Simulation summary

PET-OMat-S (machine-learned potential) gives trigonal HgCd₃Se₂Te₂ (P3m1) a bulk elastic modulus of 38 GPa. PBEsol gives cubic In₃AlSe₄ (Pm-3m) a bulk elastic modulus of 62 GPa. PBEsol gives TiAu5 (P-62m) a bulk elastic modulus of 175 GPa. PBEsol gives orthorhombic CdMg₃As₈ (C222) a bulk elastic modulus of 42 GPa. SevenNet-l3i5 (machine-learned potential) predicts that monoclinic Al₃AgCu₂S₆ (C2) has a bulk elastic modulus of 76 GPa. PET-OMat-S (machine-learned potential) predicts that hexagonal GaZnSr (P6₃/mmc) has a bulk elastic modulus of 35 GPa. PBEsol gives tetragonal SnAl₄ (I4/m) a bulk elastic modulus of 66 GPa. SevenNet-l3i5 (machine-learned potential) predicts that tetragonal PtCo₂Fe (P4/mmm) has a bulk elastic modulus of 263 GPa. PBEsol gives monoclinic InYF₄ (C2/c) a bulk elastic modulus of 15 GPa. PBEsol gives monoclinic SnHfO₄ (P2/c) a bulk elastic modulus of 172 GPa. PBEsol gives tetragonal AlInPd₂ (P4/mmm) a bulk elastic modulus of 148 GPa. vdW-DF-cx predicts that CaCu2In (P4/mmm) has a bulk elastic modulus of 65 GPa. PBEsol predicts that monoclinic Bi₃In₆Te₂Se (C2/m) has a bulk elastic modulus of 50 GPa. PBEsol gives hexagonal Ir₆WTa (P-6m2) a bulk elastic modulus of 372 GPa. MACE-MPA-0 (machine-learned potential) predicts that rhombohedral ZnCd₂MgO₄ (R3m) has a bulk elastic modulus of 100 GPa. PET-MAD-S 1.6 (machine-learned potential) gives tetragonal NbTi₃CN₃ (P4mm) a bulk elastic modulus of 272 GPa. r²SCAN gives cubic SnCuRhHf (F-43m) a bulk elastic modulus of 168 GPa. PET-MAD-S 1.6 (machine-learned potential) predicts that tetragonal Bi₂Sr₂RbCs (P4mm) has a bulk elastic modulus of 13 GPa. PBEsol predicts that tetragonal GaPtLaZn₂ (I4mm) has a bulk elastic modulus of 98 GPa. EAM (force field) predicts that tetragonal CoZr₅ (P4/mmm) has a bulk elastic modulus of 103 GPa. PET-OMat-S (machine-learned potential) predicts that cubic SnAu₄Zn₃ (Im-3m) (remark: doubtful: the cell is unstable against strain in DFT) has a bulk elastic modulus of 86 GPa. PET-OMat-S (machine-learned potential) gives orthorhombic Rh₃Ca₂ (Immm) a bulk elastic modulus of 87 GPa. MACE-MPA-0 (machine-learned potential) predicts that monoclinic In₂Na₂TeSe₃ (C2) has a bulk elastic modulus of 24 GPa. PBEsol predicts that rhombohedral Na₃Cs₃P₂ (R-3m) has a bulk elastic modulus of 13 GPa.